First-principles data

Ta3Fe2Ru [P4/mmm] by r²SCAN → n(Ta 5d) per atom summed over filled states 4.0, band center ε_5d − EF of occupied Ta states -3.02 eV, n(Fe 3d) per atom summed over filled states 6.8, band center ε_3d − EF of occupied Fe states -2.30 eV, n(Ru 4d) per atom summed over filled states 7.3, band center ε_4d − EF of occupied Ru states -3.52 eV
Th₃PN₃ [R-3] by r²SCAN → valence-band separation Ev1 − Ev2 0.00 eV
Rb2CoMnBr6 [P-1] by r2SCAN+U+rVV10 shifted to the HSE06 gap → long-wavelength limit of the optical refractive index n∞ 1.91, electronic contribution to the dielectric constant 3.63, refractive index at 589 nm 1.96, long-wavelength birefringence 0.005, 589 nm birefringence 0.009, Abbe number 20
NbVCo2 [P4/mmm] by r²SCAN → ħω_p (intraband, unscreened) 3.95 eV, lowest plasmon excitation energy 16.72 eV, solar absorptance at zero transmittance 44 %, T_lum (film thickness 10 nm) 16 %, hyperbolic window width 0.00 eV, absorptive part ε2 of the interband dielectric function averaged from 800 to 2500 nm 30
GdBi2O4Br [P4/mmm] by r²SCAN → main component Vzz of the EFG tensor at Br 3.11 ×10²¹ V/m², bromine electric field gradient (EFG) asymmetry parameter 0.00, absolute value of eQV_zz/h at the bromine nucleus 23.2 MHz, highest Br NQR frequency 11.6 MHz
V3O4F2 [P-1] by r2SCAN+U → effective mass of holes at an angle of 23° to [111] 2.9 m_e, effective mass of holes at an angle of 13° to [01−1] 4.9 m_e, mh* (20° from a*) 6.3 m_e
Rb₂RaU₂O₇ [I4/mmm] by r2SCAN+U shifted to the HSE06 gap → index of refraction at 589 nm for light polarized perpendicular to the c-axis 1.94, refractive index nc at 589 nm 1.99
Ag₃NbSe₂S₂ [Cmm2] by r2SCAN+rVV10 → bulk modulus 26 GPa
TaZn₂Ga [P4/mmm] by r²SCAN → bulk modulus 148 GPa
SrYPt₂ [P4/mmm] by r²SCAN → absorption cross section per particle volume (C_abs/V) for a small sphere immersed in water, 400 to 700 nm 23 μm²/μm³, absorption cross section per particle volume (C_abs/V) for a small sphere immersed in water, 700 to 1350 nm 8.0 μm²/μm³
Dy₂NiSn₆ [Cmmm] by r²SCAN → avg. Bader vol. (Dy) 18.4 Å3, avg. Bader vol. (Ni) 15.0 Å3, avg. Bader vol. (Sn) 27.4 Å3
Ba₃AuZn [P2₁/m] by r²SCAN → n(Ba 5p) per atom summed over filled states 6.0, band center ε_5p − EF of occupied Ba states -14.55 eV, n(Au 5d) per atom summed over filled states 9.9, band center ε_5d − EF of occupied Au states -4.65 eV, n(Zn 3d) per atom summed over filled states 10, band center ε_3d − EF of occupied Zn states -7.42 eV